[r²SCAN] HfWO5 (space group Pmn21), at 16 GPa: longest distance from W to its first shell of neighbours = 2.048 Å, change in volume = -7.370 %